Computed values

Q: What does r2SCAN+rVV10 give for polar orthorhombic (Pca21) ZrO2 with Gd on 6.25% of the cation sites and Ta on 6.25% of the cation sites (unstressed, disorder represented by a single Zr28Gd2Ta2O64 quasirandom cell) (remark: not checked against measurements)?
A: The mean electronic dielectric constant is 5.06.

Q: What does transition-state theory on RPBE with r2SCAN+rVV10's prefactor give for a single Mo adatom on Ru(0001) with Zr in a quarter of its top layer (remark: not checked against measurements; the added element's arrangement is assumed)?
A: The hop frequency per pathway in the easiest direction at 25 °C is 2.1e-21 s⁻¹, the hop frequency per pathway in the easiest direction at 100 °C is 1.1e-14 s⁻¹, the hop frequency per pathway in the easiest direction at 250 °C is 4.7e-07 s⁻¹ and the hop frequency per pathway in the easiest direction at 400 °C is 0.0081 s⁻¹.